First-principles data

- La5ZrZn6Sn6 (space group P3, No. 143), well-separated dopants: SCAN+rVV10 electronic DOS in a window of about ±0.4 eV centered on the Fermi energy 0.346 states/eV per atom
- Ba3Ti4O9 (space group R-3m, No. 166), Cs-on-Ba substitution (12-fold site), on 1 of 6 sublattice sites: GAM electronic DOS in a window of about ±0.4 eV centered on the Fermi energy 0.326 states/eV per atom, electron spin polarization in an energy window around EF 70.35 %, total spin moment ms of the cell 6.955 μB, maximum local spin moment 0.801 μB
- HfTaSeS3 (space group Pm, No. 6): rVV10 electronic DOS in a window of about ±0.4 eV centered on the Fermi energy 0.392 states/eV per atom
- ScNi6Si6 (space group P6/mmm, No. 191): OFR2 electronic DOS in a window of about ±0.4 eV centered on the Fermi energy 0.490 states/eV per atom
- CuGePSe (space group R3m, No. 160), Bi-on-Se substitution, on 1 of 13 sublattice sites: vdW-DF3-opt2 electronic DOS in a window of about ±0.4 eV centered on the Fermi energy 0.253 states/eV per atom
- In3Se4 (space group R-3m, No. 166): r2SCAN+rVV10+SOC electronic DOS in a window of about ±0.4 eV centered on the Fermi energy 0.173 states/eV per atom
- Zr3Ti4NiSi8 (space group Pm), neutral Ni interstitial, 32-atom cell: SCAN+rVV10 (remark: doubtful: the average over energy may be far from the value at the Fermi level itself, and can even change the other way) electronic DOS in a window of about ±0.4 eV centered on the Fermi energy 0.415 states/eV per atom
- MgZr2N3 (space group Pnma, No. 62), Sn-on-Mg substitution, on 1 of 8 sublattice sites: r2SCAN+rVV10 electronic DOS in a window of about ±0.4 eV centered on the Fermi energy 0.172 states/eV per atom
- MoSnSe4 (space group Pmmn): r2SCAN-L electronic DOS in a window of about ±0.4 eV centered on the Fermi energy 0.479 states/eV per atom
- Ba3Sc2TaO9 (space group P-3m1, No. 164), neutral Ba vacancy (site 2 of 2), 30-atom host supercell: HSE03 electronic DOS in a window of about ±0.4 eV centered on the Fermi energy 0.591 states/eV per atom
- NbMoCo8Al2 (space group P3m1, No. 156), neutral Co vacancy (site 1 of 4), 36-atom host supercell: r²SCAN electronic DOS in a window of about ±0.4 eV centered on the Fermi energy 0.916 states/eV per atom, electron spin polarization in an energy window around EF -38.81 %, total spin moment ms of the cell 41.04 μB, maximum local spin moment 1.837 μB
- CoPdNi6 (space group Cmmm, No. 65), neutral Co on the Ni site (site 2 of 3), 32-atom host supercell: PBEsol electronic DOS in a window of about ±0.4 eV centered on the Fermi energy 1.359 states/eV per atom, electron spin polarization in an energy window around EF -66.73 %, total spin moment ms of the cell 24.89 μB, maximum local spin moment 1.817 μB
- Zr3Ta2C5 (space group C2/m, No. 12): r²SCAN electronic DOS in a window of about ±0.4 eV centered on the Fermi energy 0.245 states/eV per atom
- YbIr2 (space group Fd-3m): HSE06 electronic DOS in a window of about ±0.4 eV centered on the Fermi energy 0.516 states/eV per atom
- TiRu2IrCo4 (space group C2/m, No. 12): HSE06 electronic DOS in a window of about ±0.4 eV centered on the Fermi energy 0.687 states/eV per atom
- Sn5Ge2Si5 (space group P3m1), neutral Si-on-Ge antisite (site 2 of 2), 36-atom cell: PBEsol electronic DOS in a window of about ±0.4 eV centered on the Fermi energy 0.116 states/eV per atom
- LaMnSi (space group P4/nmm, No. 129), neutral La vacancy, 24-atom host supercell: PBEsol electronic DOS in a window of about ±0.4 eV centered on the Fermi energy 0.905 states/eV per atom, electron spin polarization in an energy window around EF -36.17 %, total spin moment ms of the cell 15.26 μB, maximum local spin moment 1.877 μB
- NbV2 (space group Fd-3m, No. 227), neutral Nb on the vanadium site, 24-atom host supercell: PBEsol electronic DOS in a window of about ±0.4 eV centered on the Fermi energy 1.156 states/eV per atom
- YCu4Ga (space group Cmmm, No. 65), In-on-Ga substitution, on 1 of 6 sublattice sites: r2SCAN-L electronic DOS in a window of about ±0.4 eV centered on the Fermi energy 0.481 states/eV per atom
- WMo2Ge4Si2 (space group Fmm2, No. 42), C-on-Ge substitution (next to 4 Ge, 2 Mo, 1 Si and 3 W), 8.33% C-doped: HSE06 electronic DOS in a window of about ±0.4 eV centered on the Fermi energy 0.138 states/eV per atom
- ordered Nb2Se1.5S1.5 (space group Pm, No. 6): WC electronic DOS in a window of about ±0.4 eV centered on the Fermi energy 0.491 states/eV per atom
- Zr5Ge3 (space group P63/mcm), Ta substituting for Zr (15-fold site), 1 in 20: HSE06 electronic DOS in a window of about ±0.4 eV centered on the Fermi energy 0.417 states/eV per atom
- SrRh4Si3 (space group P4/mmm, No. 123), neutral Sr vacancy, 32-atom host supercell: PBEsol electronic DOS in a window of about ±0.4 eV centered on the Fermi energy 0.385 states/eV per atom
- Cu7Al (space group Fm-3m, No. 225), neutral Al vacancy, 32-atom host supercell: r2SCAN+D3(BJ) electronic DOS in a window of about ±0.4 eV centered on the Fermi energy 0.287 states/eV per atom
- TiIrCuAl (space group F-43m, No. 216), neutral Ti on the Al site, 32-atom host supercell: PBEsol electronic DOS in a window of about ±0.4 eV centered on the Fermi energy 0.627 states/eV per atom
- Hf2TaSe3Te3 (space group Cm, No. 8), neutral Te vacancy (next to 2 Hf and 1 Ta), 27-atom host supercell: optB88-vdW electronic DOS in a window of about ±0.4 eV centered on the Fermi energy 0.473 states/eV per atom
- Ti5VRh6 (space group Immm, No. 71): vdW-DF3-opt1 electronic DOS in a window of about ±0.4 eV centered on the Fermi energy 0.780 states/eV per atom
- MgZrGa2 (space group P4/mmm, No. 123), neutral Ga vacancy, 32-atom host supercell: PBEsol electronic DOS in a window of about ±0.4 eV centered on the Fermi energy 0.332 states/eV per atom
- Ba5V5O14 (space group P-3m1, No. 164), N-on-O substitution (2-fold site), on 1 of 14 sublattice sites: PBEsol electronic DOS in a window of about ±0.4 eV centered on the Fermi energy 0.344 states/eV per atom, electron spin polarization in an energy window around EF 58.87 %, total spin moment ms of the cell 4 μB, maximum local spin moment 1.248 μB
- MgIrGe (space group P-62m, No. 189): LDA electronic DOS in a window of about ±0.4 eV centered on the Fermi energy 0.331 states/eV per atom
- W4MoGe5Si5 (space group Cm, No. 8): r2SCAN+SOC electronic DOS in a window of about ±0.4 eV centered on the Fermi energy 0.153 states/eV per atom
- MnV2O4 (space group I41/amd, No. 141), Cu-on-Mn substitution, on 1 of 4 sublattice sites: r²SCAN (remark: not the ground state) electronic DOS in a window of about ±0.4 eV centered on the Fermi energy 0.539 states/eV per atom, electron spin polarization in an energy window around EF 99.24 %, total spin moment ms of the cell 30 μB, maximum local spin moment 4.159 μB